{"compound": "tetragonal (P42/nmc) Hf0.5Zr0.5O2 with Y on 12.5% of the cation sites and Ta on 12.5% of the cation sites", "system": "stress-free, one quasi-random Hf12Zr12Y4Ta4O64 cell", "method": "PBEsol", "remark": "the same calculation in r2SCAN+rVV10 missed its lab check", "one third of the trace of the static dielectric tensor at fixed strain": 38.8, "minimum principal static dielectric constant (clamped, constant strain)": 24.7, "ε2^S (static, ε1^S ≤ ε2^S ≤ ε3^S, principal values)": 43.5, "largest principal static dielectric constant at fixed strain": 48.2}
{"compound": "amorphous organosilicate dielectric (SiCOH) averaging 0.33 methyl groups per silicon atom (simulated as Si30C10O55H30)", "system": "one NO molecule, at the bottleneck of one simulation cell, centered 1.8 Å from the nearest atom of the unperturbed glass, shortest guest–host contact O···H 2.44 Å", "method": "transition-state theory on r²SCAN+rVV10", "remark": "not checked against measurements; the glass is a bond-switching model; the search can miss sites where the gas takes an electron or reacts; the top is approximate, as no saddle converged; uncertain by an order of magnitude or more; a real film may be far more permeable", "decimal logarithm of the permeability P (mol m⁻¹ s⁻¹ Pa⁻¹) of that simulation cell in the dilute-gas limit at 25 °C": -14.3, "decimal logarithm of the permeability P (mol m⁻¹ s⁻¹ Pa⁻¹) of that simulation cell in the dilute-gas limit at 200 °C": -14.2, "decimal logarithm of the permeability P (mol m⁻¹ s⁻¹ Pa⁻¹) of that simulation cell in the dilute-gas limit at 400 °C": -14.1}
{"compound": "aluminium nitride", "space_group": "P6_3mc", "system": "I1 stacking fault on (0001), 10×10²⁰ h⁺/cm³ in the valence band", "method": "PBEsol on r²SCAN geometries", "remark": "not checked against measurements", "fault energy per unit area [mJ/m²]": 97.7}
{"compound": "3C-SiC", "space_group": "F-43m", "system": "Zn on Si's site, charge -2", "method": "r²SCAN + T-matrix", "remark": "not checked against measurements; the defect's scattering is probably a little low; a weak resonance can come from the cell's size", "phonon-scattering resonance frequency f_res [THz]": 5.3}
{"compound": "polar orthorhombic (Pca21) ZrO2 with Si on 6.25% of the cation sites", "system": "zero stress, one Zr30Si2O64 special quasirandom structure (SQS)", "method": "r2SCAN", "remark": "not checked against measurements; the polar phase is strongly distorted; uncertain, as one strain is very soft", "B_VRH [GPa]": 176, "shear modulus (Voigt–Reuss–Hill average) [GPa]": 65}
{"compound": "BBB adsorbed on Ru(10-15)", "method": "RPBE//rev-vdW-DF2", "remark": "the same calculation in rev-vdW-DF2 missed its lab check", "ΔEf [BH3(g)/H2(g) reference] [eV]": -4.26}
{"compound": "hydroxylated bixbyite In2O3(111), with 3.4 bridging OH per nm²", "system": "surface In atom (bonded to 6 O; 1.2 Å below the surface's top heavy atom; one of 10 alike)", "method": "r²SCAN on r²SCAN+rVV10 geometries", "net Bader charge of the indium atom in the ground state [e]": 1.95, "net Bader charge of the core-ionized indium atom, core-hole charge included [e]": 2.38, "CLS_max − CLS_min for In 3d5/2 over like atoms (initial state) [eV]": 0.49}
{"compound": "amorphous gallium zinc oxide with an atomic Ga:Zn ratio of 1:2", "system": "Zn atom (neighbours O at 1.92, 1.94, 2.01 and 2.02 Å; nearest metal Zn at 2.74 Å), no defects, quench #1", "method": "r2SCAN", "remark": "not checked against measurements; a learned potential made the glass", "initial-state chemical shift of the Zn 1s binding energy from its mean in the defect-free film [eV]": 0.37}